[hybrid DFT (HSE06)] BaSeP2O8 in C2/m: average Se-site bond length (6 nearest neighbors) = 2.007 Å
[hybrid DFT (HSE06)] Pb5SnSe6 in C2/m: average Se-site bond length (6 nearest neighbors) = 3.073 Å